Calculated properties

Q: What does DFT (PBEsol) give for Ti3CN2 (space group C2/m) (Immm order)?
A: The density of states within about 0.4 eV of the Fermi level is 0.342 states/eV per atom and the energy relative to the C2/c order is 1.210 meV/atom.

Task: estimate the DFT (PBEsol) result for Co6TiSiGe5 (space group P6mm) (+1.5% uniaxial strain along [0001], other dimensions held).
Answer: density of states within about 0.4 eV of the Fermi level 0.807 states/eV per atom, spin polarisation near the Fermi level -0.60 %, largest spin moment on one atom 0.230 μB, energy relative to the unstrained cell 3.418 meV/atom and uniaxial stress, positive in tension 6.092 GPa

Q: What does r2SCAN meta-GGA give for TaNbW2O8 (space group Cmm2)?
A: The density of states within about 0.4 eV of the Fermi level is 0.338 states/eV per atom.

Task: estimate the DFT (PBEsol) result for In6GaTe6Se (space group R3m) (+2% biaxial strain in the (0001) plane, other dimensions held).
Answer: density of states within about 0.4 eV of the Fermi level 0.419 states/eV per atom and mean in-plane stress, positive in tension 1.973 GPa

Task: estimate the DFT (PBE) result for Zr3Nb3C2N4 (space group P4mm) (-1.5% biaxial strain in the (001) plane).
Answer: density of states within about 0.4 eV of the Fermi level 0.350 states/eV per atom and mean in-plane stress, positive in tension -11.41 GPa

Task: estimate the DFT (PBE) result for HfZrTi2Si8 (space group Amm2).
Answer: density of states within about 0.4 eV of the Fermi level 0.273 states/eV per atom

Q: What does PBE+D3(BJ) give for Ti3MoS7Se (space group P3m1)?
A: The density of states within about 0.4 eV of the Fermi level is 0.338 states/eV per atom.

Task: estimate the DFT-LDA result for Sc5NiSb3 (space group P63/mcm).
Answer: density of states within about 0.4 eV of the Fermi level 0.943 states/eV per atom

Task: estimate the RPBE result for Ge2BiIn3Se8 (space group C222).
Answer: density of states within about 0.4 eV of the Fermi level 0.259 states/eV per atom

Task: estimate the DFT (PBEsol) result for PdNiSi4 (space group R-3m).
Answer: density of states within about 0.4 eV of the Fermi level 0.304 states/eV per atom

Q: What does DFT-LDA give for Y2CoGa8 (space group P4/mmm) (+0.8% biaxial strain in the (110) plane)?
A: The density of states within about 0.4 eV of the Fermi level is 0.335 states/eV per atom, the energy relative to the unstrained cell is 1.266 meV/atom and the mean in-plane stress, positive in tension is 1.554 GPa.

Q: What does DFT (PBEsol) give for Nb4Pd3P8 (space group P-4m2) (at 6 GPa)?
A: The density of states within about 0.4 eV of the Fermi level is 0.407 states/eV per atom.

Q: What does DFT (PBE) give for Zr10Al3Sb3 (space group P-62m) (-1.2% biaxial strain in the (0001) plane)?
A: The density of states within about 0.4 eV of the Fermi level is 0.652 states/eV per atom, the energy relative to the unstrained cell is 5.428 meV/atom and the mean in-plane stress, positive in tension is -3.434 GPa.

Task: estimate the r2SCAN meta-GGA result for Ti8CN3 (space group P2/m).
Answer: density of states within about 0.4 eV of the Fermi level 0.494 states/eV per atom

Task: estimate the DFT (PBEsol) result for FePtNi2 (space group Pmm2) (+0.75% uniaxial strain along [100]).
Answer: density of states within about 0.4 eV of the Fermi level 0.943 states/eV per atom, spin polarisation near the Fermi level -53.09 %, largest spin moment on one atom 3.036 μB, energy relative to the unstrained cell 0.383 meV/atom and uniaxial stress, positive in tension 1.500 GPa

Q: What does DFT (PBEsol) give for MgCo6Ge6 (space group P6/mmm) (-0.5% biaxial strain in the (10-10) plane)?
A: The density of states within about 0.4 eV of the Fermi level is 0.551 states/eV per atom, the energy relative to the unstrained cell is 0.780 meV/atom and the mean in-plane stress, positive in tension is -2.045 GPa.